{"formula": "SrNiGeN", "sg": "P4/nmm", "xc": "r2SCAN", "interband contribution to ε_2 at 3 eV": 5.7, "interband contribution to ε_2 at 5 eV": 5.8}